## Ti$_{2}$Ni$_{7}$ in C2/m, no. 12
DFT (r2SCAN) results
mean distance from the Ti site to its 16 nearest neighbours: 2.764 Å